DFT results

- (10-10)-oriented BiNa3Sb2Sr3 surface (P-62m), slab thickness = 14.2 Å: PET-OMat-S (machine-learned potential) surface energy 0.53 J/m2
- (110)-oriented intermetallic NiAl5 surface (P4/mmm), slab thickness = 9.9 Å: EAM (force field) surface energy 1.18 J/m2
- (0001)-oriented intermetallic Ir2CuAl4 surface (R-3m), slab thickness = 13.3 Å: r²SCAN surface energy 1.63 J/m2
- cobalt nickel silicide (CoNiSi4) (Pmmn), (100) slab, slab thickness = 7.5 Å: PBEsol surface energy 1.77 J/m2
- (11-20)-oriented intermetallic CaZn surface (R-3m), slab thickness = 8.7 Å: PBEsol surface energy 0.82 J/m2
- ruthenium aluminum silicide (Ru2AlSi) (P4/mmm), (110) slab, slab thickness = 8.3 Å: r²SCAN surface energy 2.27 J/m2
- (001)-oriented intermetallic Zr2Ag4Zn3 surface (Fmmm), slab thickness = 20.1 Å: HSE06 (remark: doubtful: it includes the strain energy of another functional's geometry) surface energy 1.21 J/m2
- (100)-oriented intermetallic MgYSc surface (P4/nmm), slab thickness = 6.7 Å: r²SCAN surface energy 1.09 J/m2
- lanthanum gold germanide (La2AuGe) (Fm-3m), (110) slab, slab thickness = 7.9 Å: HISS+SOC (remark: doubtful: it includes the strain energy of another functional's geometry) surface energy 0.79 J/m2
- (010)-oriented Al3Cu2HfNiSc2 surface (Amm2), slab thickness = 17.9 Å: r²SCAN surface energy 1.87 J/m2
- rubidium cobalt nickel sulfide (Rb2Co2NiS4) (Fmmm), (110) slab, slab thickness = 7.3 Å: SevenNet-l3i5 (machine-learned potential) surface energy 0.63 J/m2
- indium gallium arsenide (In4GaAs5) (I-4), (100) slab, slab thickness = 4.7 Å: PBEsol+D3 (remark: doubtful: it includes the strain energy of another functional's geometry) surface energy 1.01 J/m2